Calculated properties

| compound | symmetry | system | expt. | theory | remark | result |
|---|---|---|---|---|---|---|
| rhombohedral ordered ScSe0.5Te0.5 | No. 166 | - | - | DFT (LDA) | - | electronic density of states near the Fermi level (within about 0.2 eV) 0.548 states/eV per atom; average band velocity magnitude at EF 3.451 10⁵ m/s |
| cubic Ba | No. 229 | - | shear modulus = 4.9 GPa (bcc), Young's modulus = 12.8 GPa (bcc, 300 K, annealed), C11 = 12.6 GPa (single crystal), C12 = 8 GPa (single crystal) | DFT-PBEsol | - | electronic density of states near the Fermi level (within about 0.2 eV) 1.284 states/eV per atom; average band velocity magnitude at EF 3.932 10⁵ m/s; modulus of rigidity (Hill average) 6.43 GPa; polycrystalline Young's modulus (Hill) 15.61 GPa; elastic stiffness c11 12.71 GPa; elastic stiffness c12 7.26 GPa |
| tetragonal WPtCu | No. 129 | - | - | DFT-r2SCAN | - | electronic density of states near the Fermi level (within about 0.2 eV) 0.433 states/eV per atom |
| Hf2TaS3Te3 | P3m1 | - | - | DFT-HSE06 | - | electronic density of states near the Fermi level (within about 0.2 eV) 0.288 states/eV per atom |
| tetragonal Ta2W2Co | No. 139 | - | - | LDA (VWN) | not the ground state | electronic density of states near the Fermi level (within about 0.2 eV) 1.094 states/eV per atom; maximum local spin moment 0.001 μ_B |
| cubic Ag2AuIn | No. 216 | - | - | DFT-PBEsol | - | electronic density of states near the Fermi level (within about 0.2 eV) 0.267 states/eV per atom; Drude plasma energy ħω_p averaged over directions 8.369 eV; bulk resistivity × MFP, directional mean 9.422 10⁻¹⁶ Ω m² |
| TaNbPt | Fmmm | on the lattice of TaNbCo | - | DFT-r2SCAN | - | electronic density of states near the Fermi level (within about 0.2 eV) 0.785 states/eV per atom; Drude plasma energy ħω_p averaged over directions 3.984 eV; bulk resistivity × MFP, directional mean 11.57 10⁻¹⁶ Ω m² |
| tetragonal KAu2P2 | No. 139 | on the lattice of KRh2P2 | - | DFT-PBEsol | - | electronic density of states near the Fermi level (within about 0.2 eV) 0.562 states/eV per atom; Drude plasma energy ħω_p averaged over directions 4.284 eV; intraband plasma energy for polarisation parallel to the basal plane 4.566 eV; c-axis Drude plasma frequency 3.655 eV; bulk resistivity × MFP, directional mean 13.96 10⁻¹⁶ Ω m²; in-plane ρ0 × λ (⊥ c) 11.76 10⁻¹⁶ Ω m² |
| tetragonal MgRh2CuB | No. 123 | on the lattice of MgRh2PtB | - | DFT-r2SCAN | - | electronic density of states near the Fermi level (within about 0.2 eV) 0.173 states/eV per atom; Drude plasma energy ħω_p averaged over directions 2.314 eV; intraband plasma energy for polarisation parallel to the basal plane 2.370 eV; c-axis Drude plasma frequency 2.199 eV; bulk resistivity × MFP, directional mean 46.14 10⁻¹⁶ Ω m²; in-plane ρ0 × λ (⊥ c) 48.40 10⁻¹⁶ Ω m² |
| Cd2SnSiBi4 | I-42m | - | - | DFT-r2SCAN | - | electronic density of states near the Fermi level (within about 0.2 eV) 0.216 states/eV per atom |
| Zr3Nb3Ir2 | Pmm2 | on the lattice of Ti3Nb3Ir2 | - | LAK | - | electronic density of states near the Fermi level (within about 0.2 eV) 0.694 states/eV per atom |
| V4GaGeC2 | P-6m2 | - | - | DFT-HSE06 | - | electronic density of states near the Fermi level (within about 0.2 eV) 0.309 states/eV per atom |